Computed values

O-site C (site 3 of 3) in In2Si2O7 (space group C2/m) (1 of 28 replaced) was studied in r2SCAN, where its lattice parameter a equals 6.654 angstrom, its b-axis lattice constant equals 8.691 angstrom, its unit-cell parameter c equals 4.735 angstrom, its avg. dopant–NN distance equals 1.801 angstrom and its volume change per atom equals 1.183 %.

Vanadium-site Sn (10-fold site) in V3SrO7 (space group Pmmn) (1 of 12 replaced) was studied in PBEsol, where its total magnetic moment per cell equals 11 μB and its maximum site-projected spin moment equals 0.735 μB.

Within PBEsol+DMFT, a thin (001)-oriented layer of Mn4GeS8 (~14 Å thick, indexed on the ordered crystal's axes, outermost S replaced by O) is found to have a maximum long-time d-shell magnetic moment in the paramagnetic phase of 4.332 μB and a largest equal-time local magnetic moment of any d shell of 4.416 μB.

Within WC, Zn substituting for Si in BaSi2 (space group P4332) (1 in 32) is found to have a calculated gap between the highest occupied and lowest unoccupied levels of 0.091 eV.

Pt2SnO6 (space group C2/m) was studied in r2SCAN+D3(BJ), where its calculated VBM–CBM gap equals 1.83 eV.

Within r2SCAN, TiZr2HfN4 (space group I-4m2) is found to have a lattice parameter a of 4.502 angstrom and a unit-cell parameter c of 8.980 angstrom.

Te substituting for Br (site 2 of 2) in Pb4AsSbBr2 (space group P2/m) (1 in 8) was studied in r2SCAN, where its lattice parameter a equals 7.769 angstrom, its b-axis lattice constant equals 4.458 angstrom, its unit-cell parameter c equals 7.950 angstrom, its average of the 6 shortest interatomic distances from the doping site equals 3.233 angstrom and its volume change per atom equals 0.108 %.

A (010) slab of In4AuIrSr2 (space group Amm2) (4.5 Å slab) was studied in r2SCAN, where its average nearest-neighbour interatomic distance equals 2.780 angstrom, its film thickness (nucleus to nucleus) equals 2.809 angstrom and its closest atom–atom distance equals 2.624 angstrom.

The (010) surface of PbSnS2 (space group C2/m) (4.1 Å film) was studied in WC (remark: doubtful: it includes the strain energy of another functional's geometry), where its E_surf equals 0.31 J/m^2.

Within HSE06, Pt-site Au (next to 12 Pt) in CuPt7 (space group Fm-3m) (1 of 28 replaced) is found to have a density of states within about 0.4 eV of the Fermi energy of 0.815 states/eV per atom.

The (010) surface of Cd2HgSe2Te (space group Cm) (4.4 Å film) was studied in SG4, where its VBM depth below vacuum equals 5.38 eV.

Ti-site vanadium in AuCo4Ti (space group F-43m) (1 of 4 replaced) was studied in r2SCAN (remark: doubtful), where its density of states within about 0.4 eV of the Fermi energy equals 0.930 states/eV per atom, its spin polarization near the Fermi level equals -51.08 % and its maximum site-projected spin moment equals 2.200 μB.